Al2O3(1-102) (α phase, clean surface), ordered monolayer of the sulfonic acid C4H10O3S (R-SO3H → RSO3* + H*, R = butyl, H* on a surface anion), 2.74 molecules per nm², 2 per cell | rev-vdW-DF2 (remark: this kind of calculation missed its lab check; such changes were mostly too negative) | WF shift vs. uncoated substrate (flat-band vacuum-level step) -0.35 eV
clean NiAl(110) surface, ordered monolayer of the alkyne C14H26 (R-C≡CH → RCC* + ½ H2, R = dodecyl), 3.46 molecules per nm², 2 per cell | BEEF-vdW on rev-vdW-DF2 geometries (remark: this kind of calculation missed its lab check; such changes were mostly too negative) | ΔΦ -1.31 eV
bare AlN(10-10), ordered monolayer of the sulfonic acid C18H38O3S (R-SO3H → RSO3* + H*, R = octadecyl, H* on a surface anion), 2.59 molecules per nm², 2 per cell | rev-vdW-DF2 (remark: this kind of calculation missed its lab check; such changes were mostly too negative) | WF shift vs. uncoated substrate (flat-band vacuum-level step) -0.31 eV
unpassivated (110) face of rutile-structured TiO2, ordered monolayer of the carboxylic acid C19H38O2 (R-COOH → RCOO* + H*, R = octadecyl, H* on a surface anion), 2.61 molecules per nm², 1 per cell | optB88-vdW on rev-vdW-DF2 geometries (remark: this kind of calculation missed its lab check; sensitive to the slab's thickness; such changes were mostly too negative) | WF shift vs. uncoated substrate (flat-band vacuum-level step) -1.42 eV
Si(111), with one OH on each top Si atom, ordered monolayer of the aminosilane C8H21NSi (O-H* + R-SiMe2(NMe2) → O-SiMe2R* + HNMe2, R = butyl), 2.23 molecules per nm², 2 per cell | r²SCAN+rVV10 on rev-vdW-DF2 geometries (remark: this kind of calculation missed its lab check; such changes were mostly too negative) | WF shift vs. uncoated substrate (flat-band vacuum-level step) -0.13 eV
clean GaN(10-10) surface, ordered monolayer of the phosphonic acid C7H9O3P (R-PO(OH)2 → RPO3H* + H*, R = benzyl, H* on a surface anion), 4.06 molecules per nm², 2 per cell | BEEF-vdW on rev-vdW-DF2 geometries (remark: this kind of calculation missed its lab check; such changes were mostly too negative; protons moved, so the layer isn't quite the equation's product) | WF shift vs. uncoated substrate (flat-band vacuum-level step) 0.79 eV
bare tetragonal SrTiO3(001), TiO2-ended, ordered monolayer of the amine C18H39N (R-NH2 → RNH2*, R = octadecyl), 3.3 molecules per nm², 1 per cell | BEEF-vdW on rev-vdW-DF2 geometries (remark: this kind of calculation missed its lab check; such changes were mostly too negative) | WF shift vs. uncoated substrate (flat-band vacuum-level step) -2.09 eV
pristine (10-10) surface of wurtzite ZnO, ordered monolayer of the phosphonic acid C12H24F3O3P (R-PO(OH)2 → RPO3H* + H*, R = 12,12,12-trifluorododecyl, H* on a surface anion), 2.39 molecules per nm², 2 per cell | rev-vdW-DF2 (remark: this kind of calculation missed its lab check; such changes were mostly too negative; protons moved, so the layer isn't quite the equation's product) | WF shift vs. uncoated substrate (flat-band vacuum-level step) 0.89 eV
Ta-terminated (0001) face of θ-TaN, ordered monolayer of the thiol C12H26S (R-SH → RS* + ½ H2, R = dodecyl), 5.38 molecules per nm², 2 per cell | optB88-vdW on rev-vdW-DF2 geometries (remark: this kind of calculation missed its lab check; such changes were mostly too negative; noisy by about 0.05 eV) | ΔΦ -2.52 eV
clean Ru(0001), ordered monolayer of the carboxylic acid C7H5F9O2 (R-COOH → RCOO* + ½ H2, R = 1H,1H,2H,2H-perfluorohexyl), 3.17 molecules per nm², 2 per cell | optB88-vdW on rev-vdW-DF2 geometries (remark: this kind of calculation missed its lab check; such changes were mostly too negative; noisy by about 0.05 eV) | ΔΦ 0.59 eV
clean Ir(111), ordered monolayer of the phosphonic acid C11H23O3P (R-PO(OH)2 → RPO3H* + ½ H2, R = undec-10-enyl), 4.49 molecules per nm², 2 per cell | rev-vdW-DF2 (remark: this kind of calculation missed its lab check; such changes were mostly too negative) | ΔΦ -2.37 eV
clean TiN(100) surface, ordered monolayer of the carboxylic acid C13H23F3O2 (R-COOH → RCOO* + ½ H2, R = 12,12,12-trifluorododecyl), 3.2 molecules per nm², 2 per cell | r²SCAN+rVV10 on rev-vdW-DF2 geometries (remark: this kind of calculation missed its lab check; such changes were mostly too negative) | ΔΦ 0.98 eV